First-principles data

Ca₃Br₅Cl [Cmmm, orthorhombic] by r2SCAN+rVV10 shifted to the HSE06 gap -> refractive index in the long-wavelength limit 1.73, electronic part of the relative permittivity (ε_el) 3.00, RI at 589 nm 1.76, long-wavelength refractive-index anisotropy 0.030, birefringence (λ = 589 nm) 0.032, ν_d 37